Calculated properties

With DFT (r2SCAN), we obtain for Zn substitutionals on Ti sites at the (011) TB in C54 TiSi2 (0.88 solute atoms per nm², axes named a < b < c) a minimum Zn-Si distance of 2.64 Å, a minimum Zn-Ti distance of 2.92 Å, a Bader charge on the zinc solute of 0.30 e and a Δδ_n (normal expansion, relative to clean GB) of 0.01 Å. Calculations on Zn on the Co site at the Σ11 (113)[1-10] symmetric tilt grain boundary of fluorite-structured CoSi2 (GB solute coverage = 1.07 atoms nm⁻²) with DFT (r2SCAN) yield a minimum Zn-Si distance of 2.46 Å, a minimum Zn-Co distance of 2.57 Å and a Δδ_n (normal expansion, relative to clean GB) of 0.07 Å.